Computed values

- tetragonal Mo4VSi10 (I4/mmm), under 5 GPa pressure: PBEsol density of states within about 0.4 eV of the Fermi level 0.199 states/eV per atom
- Hf2ZrNbSe8 (P-3m1): PBE+D3(BJ) density of states within about 0.4 eV of the Fermi level 0.269 states/eV per atom
- orthorhombic WV2NbSi8 (Pmmm): PBEsol density of states within about 0.4 eV of the Fermi level 0.344 states/eV per atom
- monoclinic MoTa5C6 (C2/m): optB88-vdW density of states within about 0.4 eV of the Fermi level 0.359 states/eV per atom
- hexagonal Hg2Ca2CSe (P-6): r²SCAN density of states within about 0.4 eV of the Fermi level 0.260 states/eV per atom
- Lu2Zn17 (R-3m), +2.4% biaxial strain in the (0001) plane: PBE+D3(BJ) density of states within about 0.4 eV of the Fermi level 0.235 states/eV per atom
- monoclinic NiPt3Si4 (P21/m): PBEsol density of states within about 0.4 eV of the Fermi level 0.263 states/eV per atom
- orthorhombic SnCo2Si (Imm2), (100) biaxial strain, ε = -3%: r²SCAN density of states within about 0.4 eV of the Fermi level 0.523 states/eV per atom
- δ-MoN (P63mc), ε_biax = -3.6% in the (0001) plane, all other strains zero: PBE density of states within about 0.4 eV of the Fermi level 0.426 states/eV per atom, energy relative to the unstrained cell 66.62 meV/atom, mean in-plane stress, positive in tension -31.20 GPa
- Zr8CN7 (C2/m), +3.6% uniaxial strain along [100], other dimensions held: PBE density of states within about 0.4 eV of the Fermi level 0.321 states/eV per atom, energy relative to the unstrained cell 19.96 meV/atom, uniaxial stress, positive in tension 14.17 GPa
- monoclinic Zr3HfN4 (C2/m), +2.4% uniaxial deformation along [100], cell otherwise fixed: r²SCAN density of states within about 0.4 eV of the Fermi level 0.316 states/eV per atom
- cubic Ni2Ta3Si (Fd-3m): r²SCAN (remark: doubtful: the average over energy may be far from the value at the Fermi level itself, and can even change the other way) density of states within about 0.4 eV of the Fermi level 0.778 states/eV per atom
- orthorhombic GaPtCa (Pnma), +1% [100] uniaxial strain: r²SCAN density of states within about 0.4 eV of the Fermi level 0.519 states/eV per atom, energy relative to the unstrained cell 0.528 meV/atom, uniaxial stress, positive in tension 0.707 GPa
- tetragonal Co4PtRuSi6 (I-42m): r²SCAN density of states within about 0.4 eV of the Fermi level 0.613 states/eV per atom
- orthorhombic Mo2WTaSi8 (Pmmm), ε_biax = +1.5% in the (100) plane, all other strains zero: SCAN density of states within about 0.4 eV of the Fermi level 0.204 states/eV per atom
- orthorhombic Nb2CN (Imma): LDA density of states within about 0.4 eV of the Fermi level 0.369 states/eV per atom